Q: What does r2SCAN give for the Cu-F complex (substitutional Cu and off-center substitutional F on two Ru sites) in Ru (#194) (96-site cell, d<sub>pair</sub> = 2.19 Å, site-to-site distance 2.71 Å, 3 host neighbors in common, CN(F–Ru) = 3)?
A: The change in the relaxation volume on pairing is -0.3 Å³, the largest displacement of a host atom is 0.09 Å, the Bader charge of Cu is 0.17 e, the shortest Cu-Ru distance is 2.59 Å, the displacement of Cu off the lattice site is 0.18 Å and the Bader charge of F is -0.72 e.

Task: estimate the r2SCAN + transition-state theory with a kT/h prefactor result for an interface-adjacent O vacancy for o-Hf<sub>0.5</sub>Zr<sub>0.5</sub>O<sub>2</sub>(100) on a-Al<sub>2</sub>O<sub>3</sub> (0.8 Å into the orthorhombic Hf0.5Zr0.5O2 from interface 1, total charge +1, reaction: H in the O vacancy → the vacancy + H on a nearby anion) (remark: one path at one site in one model; a higher saddle may be missing; not checked against measurements).
Answer: log10 of the zero-point-corrected forward rate per second (at 125 °C) -37.2 and log10 of the zero-point-corrected forward rate per second (at 400 °C) -16.5